DFT results

When BaNi2O7Pb2 (I4/mmm) is calculated with HSE06 (remark: not the ground state), the G_VRH is 64.16 GPa, the Hill-averaged Young's modulus is 166.6 GPa, the stiffness matrix element C11 is 249.8 GPa, the stiffness matrix element C12 is 86.69 GPa, the stiffness matrix element C13 is 86.26 GPa and the stiffness matrix element C33 is 224.4 GPa.